Within DFT-r2SCAN, Hg2VO3(AsO4) (space group Cm) is found to have a field gradient Vzz (V) of 4.52 ×10²¹ V/m², a field gradient's asymmetry (V) of 0.33, a quadrupole coupling size (V) of 5.68 MHz, a highest NQR line (V) of 1.20 MHz, a field gradient Vzz (As) of 9.73 ×10²¹ V/m² and a field gradient's asymmetry (As) of 0.11.

Within DFT-r2SCAN, Sc3CBi (space group Cmcm) is found to have a plasma frequency of 3.20 eV, a rms Fermi velocity of 3.63 ×10⁵ m/s, a resistivity times mean free path of 21.4 ×10⁻¹⁶ Ω m², a lowest plasma frequency of 1.18 eV, a highest plasma frequency of 4.84 eV and a resistivity times mean free path along best axis of 10.4 ×10⁻¹⁶ Ω m².

MgMnAs2O7 (space group P21/c, #14) was studied in r2SCAN+U, where its volume equals 12 Å³/atom.

Within DFT-r2SCAN, ThCd2 (space group P6/mmm) is found to have a resistivity times mean free path along worst axis of 23.6 ×10⁻¹⁶ Ω m².

LiCrHfSe4 (space group P2/m, #10) was studied in DFT-r2SCAN, where its nearest neighbours (Cr–Se) equals 2.58 Å, its nearest neighbours (Hf–Se) equals 2.66 Å and its nearest neighbours (Li–Se) equals 2.71 Å.

Mg3Ag4In (space group P4/mmm, #123) was studied in DFT-r2SCAN, where its interband ε2 (0.5 eV) equals 41, its interband ε2 (0.75 eV) equals 25, its interband ε2 (1 eV) equals 9.1, its interband ε2 (1.25 eV) equals 6.1, its interband ε2 (1.5 eV) equals 7.8 and its interband ε2 (2 eV) equals 27.

Within DFT-r2SCAN, La2IrAgIn (space group P21/m, #11) is found to have a nearest neighbours (Ir–In) of 2.73 Å, a nearest neighbours (La–Ir) of 2.88 Å and a nearest neighbours (Ag–In) of 2.93 Å.

Within DFT-r2SCAN, LaPd2PtSi (space group P4mm, #99) (remark: metallic, and in good metals electrons carry most of the heat) is found to have a bulk over shear modulus of 3.20, a longitudinal sound speed of 4.31 km/s, a transverse sound speed of 2.02 km/s, a mean sound speed of 2.28 km/s, a Debye temperature of 255 K and a minimum lattice thermal conductivity of 0.66 W/(m K).

SrCaZn2 (space group Pmc21, #26) was studied in DFT-r2SCAN, where its states at the Fermi level per eV per atom of its element (Sr 4d) equals 0.91, its states at the Fermi level per eV per atom of its element (Ca 3d) equals 0.61 and its states at the Fermi level per eV per atom of its element (Zn 3d) equals 0.006.

Within DFT-r2SCAN, Ir4Zn3Ga (space group I4/mmm, #139) is found to have a bulk modulus of 237 GPa.

WP5O15 (space group P21/m, #11) was studied in r2SCAN+U+rVV10, where its sizes of spin moments (with spin-orbit coupling, W) equals 0.42 μB.

BaAuZn2 (space group Cmcm, #63) was studied in DFT-r2SCAN, where its unscreened plasma energy of free electrons equals 3.92 eV, its least unscreened plasma energy over polarisations equals 2.69 eV, its lowest plasmon equals 7.71 eV, its plasmonic quality −ε1/ε2 at 633 nm equals 0.55, its sunlight absorbed by an opaque piece equals 38 % and its daylight through a 10 nm film equals 32 %.